Ge in Fd-3m, No. 227, interstitial Au atom at a coherent twin interface on the (111) plane, defect charge +1, most favorable bulk site taken as zero by HSE06 on r2SCAN geometries (VASP) (remark: not checked against measurements; the reference site may not be converged) → E_seg (1.6 Å from the fault midplane, coordinated by 6 Ge) -0.100 eV
amorphous multicomponent oxide with In, Ga and Zn cations in a mole ratio of 4:2:3, H atom (of a hydroxyl; nearest O at 0.979 and 2.06 Å; its O has Zn at 2.03 Å (which has 4 O), Zn at 2.05 Å (5 O), In at 2.26 Å (5 O)) at interstitial H (charge +1; as a hydroxyl; nearest metals Zn at 2.3 Å, Zn at 2.4 Å, Zn at 2.4 Å, In at 2.5 Å and Ga at 3.0 Å) by LAK on r2SCAN geometries (remark: such values missed their lab check, which had only other elements; a learned potential made the glass) → nuclear quadrupole coupling constant C_Q of ²H 0.251 MHz, asymmetry parameter of the nuclear quadrupole interaction 0.02
EI fragmentation AlCl2(NCO) + e⁻ → [NCO]⁺ + AlCl2 + 2e⁻ (gas phase) by PBE0-D3(BJ)//ωB97X-D3(BJ) (remark: not checked against measurements) → 0 K thermochemical threshold energy 16.75 eV
m-phase HfO2(010) film between TiN(001) contacts with 3.7 added oxygen atoms per square nanometer, O vacancy (4.3 Å into the monoclinic HfO2(010) from the electrode's outer plane; nearest its centre are Hf at 2.2 Å, O at 2.3 Å and O at 2.5 Å) in a stack by PBEsol on r2SCAN geometries (remark: atoms' shifts narrowly missed their lab check; one small model of the interface; includes a wider rearrangement of the stack) → defect-induced O 1s core-level binding-energy shift without final-state effects, for an individual atom 3.2 Å from the defect centre 0.16 eV, initial-state O 1s BE shift due to the defect for the atom with the lower of 2 distinct values 3.3 Å from its center -0.02 eV, change in O 1s binding energy on introducing the defect (initial-state model, single atom, higher in value of 2 kinds of site 3.3 Å from the defect centre) 0.13 eV, defect-induced O 1s core-level binding-energy shift without final-state effects, for an individual atom 3.4 Å from the defect centre -0.10 eV, defect-induced O 1s core-level binding-energy shift without final-state effects, for an individual atom 3.6 Å from the defect centre 0.06 eV
amorphous SiC:H with a hydrogen content of 42 at.% (simulation cell Si40C44H60), reaction Si-CH3 + H2O → Si-OH + CH4 of one molecule with one Si-CH3 bond, lowest of all such bonds tested by PBE0-D3(BJ) on r2SCAN+rVV10 geometries (remark: barely checked against measurements; the glass is a bond-switching model; probably about 0.2 eV too low, to judge by coupled cluster on molecules) → energy of the transition state with respect to the separated reactants (free molecule and glass) 1.71 eV
fluorinated monoclinic ZrO2(-111), with 18.0 F per nm², reaction Zr* + 4 F* + 4 HCl(g) → Zr vacancy + ZrCl4(g) + 4 HF(g) at a top Zr atom (originally bonded to already come out onto the surface, 6.4 Å from its site, and has 6 F), in a rebuilt form of the surface, 1.33 nm² cell by ωB97M-V//r2SCAN+rVV10 (remark: r2SCAN+rVV10 missed its lab check on which materials etch; the surface has many rebuilt forms, and lower ones may exist; the surface is metastable, as it has a lower form) → overall reaction energy per atom removed 3.41 eV
amorphous InGaZnO4 with 6.9 OH per nm², reaction O-H* + O-Zr(C5H5)(NMe2)2* → (O)2Zr(C5H5)(NMe2)* + HNMe2 (later ligand exchange; following O-H* + ZrCp(NMe2)3 → O-Zr(C5H5)(NMe2)2* + HNMe2; the grafted Zr is bonded to two O of the surface), 1.16 nm² cell by r2SCAN+rVV10 (remark: one patch of a glass that a learned potential made) → net Bader charge of the reacting O atom at the saddle point -1.31 e, net Bader charge of the reacting Ga atom at the saddle point 1.86 e, net Bader charge of the reacting H atom at the saddle point 0.57 e, net Bader charge of the reacting Zr atom at the saddle point 2.43 e, net Bader charge of the reacting N atom at the saddle point -1.22 e
the reaction TaF3* → TaF2* + F* on Si-terminated TaSi2(10-12) by rev-vdW-DF2 (remark: this method puts whole depositions too far uphill) → reaction energy E_rxn, non-interacting separate adsorbates -0.16 eV
Si-I, Mg_Si, charge 0, spin 1, about C3v symmetry, nucleus: Si with 4 Si at 2.34 to 2.36 Å, 5.78 Å from the atom with the most spin, mean of 3 alike by HSE06 (remark: the isotropic part lacks core polarization) → ²⁹Si A-tensor principal component of least magnitude -1.16 MHz, ²⁹Si principal hyperfine coupling constant (intermediate in magnitude) -1.33 MHz, ²⁹Si principal hyperfine coupling constant of largest magnitude -3.08 MHz
amorphous In-Ga-Zn oxide (In:Ga:Zn = 2:1:1), O atom (bonded to 2 In and 1 Zn; 3.85 Å from the defect) at an O vacancy holding two H (charge +2; as one H on metal and a hydroxyl; the missing O was bonded to 2 In and 2 Zn; nearest metals Zn at 1.9 Å, In at 2.2 Å, In at 2.2 Å, Zn at 2.6 Å and Zn at 3.5 Å) by HSE06 on r2SCAN geometries (remark: such values missed their lab check; a learned potential made the glass) → NQCC C_Q for ¹⁷O 6.07 MHz
aminated monoclinic HfO2(001) slab with 3.8 NH2 and 3.8 OH per nm², both in bridge sites, surface Hf atom (bonded to 6 O, and to O of the adsorbate; 1.6 Å below the adsorbate-free surface's top heavy atom) beside reacted acetic acid (split into C2H3O2 (on Hf) and H (on N)), surface coverage 0.95 nm⁻² by HSE06 ΔSCF on r2SCAN+rVV10 geometries (remark: its lab check passed, but had no case like this; the surface is metastable, as it has a lower form; its calibration, in a metal, may not carry over; other products may be lower; less sure for a transition metal in a compound) → hafnium 4f7/2 ionisation energy referred to the adsorbate-free surface's vacuum level after calibration against a single measured line 20.94 eV
hexagonal wurtzite ZnO(0001) surface hydroxylated with 5.6 bridge-bonded OH per nm², reaction O-H* + SnMe(NMe2)3 → O-SnMe(NMe2)2* + HNMe2 (first ligand exchange), 1.08 nm² slab cell by HSE06-D3(BJ)//r2SCAN+rVV10 (remark: r2SCAN+rVV10 missed its lab check on barriers; the polar slab has an unscreened field) → activation barrier relative to the adsorbed state 0.32 eV, transition-state energy relative to the separated reactants -1.67 eV, reverse barrier from the adsorbed products 0.48 eV, ΔE‡_overall, largest rise from any state to a subsequent one, desorption step included 0.41 eV
gas-phase dissociative electron attachment e⁻ + HfCp2F → HfCpF⁻ + Cp by ωB97M-V//ωB97X-D3(BJ) (remark: not checked against measurements) → 0 K thermochemical threshold energy 3.94 eV
HfOsSi in Ima2, No. 46, r2SCAN-relaxed structure, c < a < b by HSE06 → ρ₀λ product along a (constant mean free path approximation) 19.6 ×10⁻¹⁶ Ω m², (ρ₀λ)_b, constant mean free path 73.9 ×10⁻¹⁶ Ω m², (ρ₀λ)_c, constant mean free path 57.8 ×10⁻¹⁶ Ω m², ρλ (constant λ, from direction-averaged σ) 36.6 ×10⁻¹⁶ Ω m²
loss of the CF3C(O)CC(CF3)O ligand from Ir(CF3C(O)CC(CF3)O)* to the Ir(111) surface, leaving Ir* by RPBE//rev-vdW-DF2 (remark: this method puts whole depositions too far uphill) → reaction energy E_rxn, non-interacting separate adsorbates 0.12 eV
palladium cluster (n = 2) on a bare TiN(100) substrate, lowest-energy structure found, unreacted with the surface by r2SCAN+rVV10 (remark: this method missed its lab check; this method wrongly makes the bulk metal magnetic) → energy per metal atom referenced to the bulk phase of the metal 1.28 eV
alpha-Al2O3, As_O, each chemical potential set to the energy per atom of the pure element by rev-vdW-DF2 with HSE06 band edges (remark: not checked against measurements) → midgap formation energy 12.63 eV, lowest-formation-energy charge state at midgap 0.00 e
HfN in Fm-3m, No. 225, random distribution of O on the N sublattice, c = 12.0/100 per lattice site, or 24% relative to N sites only by GGA-PBEsol → D_calc 14.1 g/cm³, relative volume difference from the pristine crystal with the same number of sites (uncertain by 0.5 percentage points or more) 0.2 %
gaseous BH3(AsH3)⁺, doublet, cation of: (arsine)trihydridoboron by ωB97X-D3(BJ) → shortest central atom–ligand distance d(B–H) 1.178 Å, longest centre–ligand distance r_max(B–H) 1.279 Å, internuclear separation R(B–As) 2.013 Å, min ∠As-B-H 114 degrees, maximum As–B–H valence angle 122 degrees, smallest H–B–H bond angle 49 degrees
the gas-phase silylation HfCl4 + SiHCl3 → Hf(SiCl3)Cl3 + HCl by PW6B95-D3(BJ)//ωB97X-D3(BJ) (remark: not checked against measurements; the saddle lies below the separated products) → ΔH‡(298 K) relative to separated reactants on the singlet surface 183.4 kJ mol⁻¹
Ca + Ga system (two neutral atoms in free space), lowest state found, φ defined by V(r) = (Z_1Z_2e²/4πε_0r)φ(r) by scalar-relativistic r2SCAN (remark: not checked against measurements) → screening function φ(1.1 Å) 0.00796, screening function φ(1.2 Å) 0.00580, screening function φ(1.3 Å) 0.00423, screening function φ(1.4 Å) 0.00312, screening function φ(1.5 Å) 0.00232, screening function φ(1.6 Å) 0.00174
In-Zn-O in the amorphous phase (In:Zn at. ratio 2:1), In atom (bonded to 5 O; 3.84 Å from the defect) at interstitial H (charge -1; as H on metal; nearest metals In at 1.9 Å, In at 2.1 Å, In at 3.6 Å, In at 3.7 Å and In at 3.8 Å) by LAK on r2SCAN geometries (remark: such values missed their lab check, which had only other elements; a learned potential made the glass; usually not the lowest form at this charge) → ¹¹⁵In C_Q 248 MHz
ferroelectric LiTaO3 in R3c, No. 161, Si_Ta, under the most favourable growth conditions for the dopant, Δμ_Si = -6.96 eV and Δμ_Ta = -8.36 eV relative to the elemental phases by r2SCAN with HSE06 band edges (remark: not checked against measurements) → defect formation energy ΔHD,q (q = +3, EF = EV) -1.25 eV, defect formation energy ΔHD,q (q = +2, EF = EV) 0.41 eV, defect formation energy ΔHD,q (q = +1, EF = EV) 1.94 eV, defect formation energy ΔHD,q (q = 0, EF = EV) 3.27 eV, defect formation energy ΔHD,q (q = -1, EF = EV) 4.55 eV, midgap formation energy 1.84 eV
SnF4(001), reaction Sn* + 4 F* + 3 Al(CH3)3(g) → Sn vacancy + SnF(CH3)3(g) + 3 AlF(CH3)2(g) at a top Sn atom (originally bonded to 6 F), lateral cell area of 1.65 nm² by rev-vdW-DF2//r2SCAN+rVV10 (remark: r2SCAN+rVV10 missed its lab check on which materials etch) → overall reaction energy per atom removed -1.12 eV
Li + Bi system (two neutral atoms in free space), lowest state found, E(AB) − E(A) − E(B) by scalar-relativistic Hartree-Fock (remark: not checked against measurements; lacks spin-orbit coupling, which matters here) → interaction energy ΔE_int at 2.2 Å 0.303 eV, interaction energy ΔE_int at 2.4 Å -0.236 eV
β-Si3N4(0001) with 6.0 NH2 and 6.0 NH per nm², reaction N-Hf(NH2)(NEtMe)2* + NH3 → N-Hf(NH2)2(NEtMe)* + HNEtMe (co-reactant's ligand exchange; following N-H* + Hf(NEtMe)4 → N-Hf(NEtMe)3* + HNEtMe and then N-Hf(NEtMe)3* + NH3 → N-Hf(NH2)(NEtMe)2* + HNEtMe; the grafted Hf is bonded to one NH and one NH2 of the surface), 1.50 nm² cell by r2SCAN+rVV10 → ΔE_ZPE of the intrinsic activation barrier (adsorbed state → TS) -0.13 eV, ΔE_ZPE of the TS with respect to the separated reactants -0.04 eV, zero-point energy correction to the adsorption energy before reaction 0.09 eV, change in the reaction energy on including ZPE, for separated reactants going to separated products 0.06 eV
single SnSe sheet adopting the SnS crystal structure, at +2% strain along the armchair axis with the other axis held, uniform polarization reversal at fixed lattice, s is the path length over all atoms by r2SCAN+rVV10 (remark: not checked against measurements) → ferroelectric displacement of the metal ions along armchair at s = 0.12 Å 0.35 Å, ferroelectric displacement of the metal ions along armchair at s = 0.26 Å 0.25 Å, ferroelectric displacement of the metal ions along armchair at s = 0.43 Å 0.12 Å, ferroelectric displacement of the metal ions along armchair at s = 0.57 Å 0.04 Å, ferroelectric displacement of the metal ions along armchair at s = 0.69 Å 0.00 Å
atomic O adsorbed on Mo(110) precovered with 7.1 F per nm², 1.12 nm² cell by RPBE//rev-vdW-DF2 (remark: the same calculation in rev-vdW-DF2 missed its lab check on clean surfaces) → ΔEf [H2O(g)/H2(g) reference] -0.91 eV, E_ads − E_ads(clean surface), positive if weaker 0.49 eV
amorphous WO3 by r2SCAN+rVV10 (remark: a learned potential made the glass) → mass per unit volume 5.00 g/cm³
elementary step *AlH(N(CH3)2) → *Al(N(CH3)2) + *H on the Al/Rh termination of RhAl(110) by harmonic transition-state theory on optB88-vdW//rev-vdW-DF2 (remark: the same calculation in rev-vdW-DF2 missed its lab check on barriers) → log10 of the forward rate coefficient in s⁻¹ at 200 °C 12.9, log10 of the forward rate coefficient in s⁻¹ at 300 °C 13.0, log10 of the forward rate coefficient in s⁻¹ at 400 °C 13.0, log10(k_rev/s⁻¹) at 300 °C, per site at unit coverages 12.3
Ni(111)-adsorbed Si(CH3)2(OC(CH3)(CHC(CH3)(O))) by RPBE//rev-vdW-DF2 (remark: the same calculation in rev-vdW-DF2 missed its lab check) → formation energy relative to CH4(g), H2O(g), SiH4(g) and H2(g) 6.96 eV
an O vacancy near the interface of amorphous SiO2 on amorphous InGaZnO4 (model 2), 0.4 Å into the amorphous SiO2 from interface 1, at a site bonded to 2 In + 1 Si by TASK (remark: one site in one model; includes a wider rearrangement of the stack; the same calculation in HSE06 missed its lab check) → +2/0 trap level above the valence band edge of amorphous InGaZnO4 0.81 eV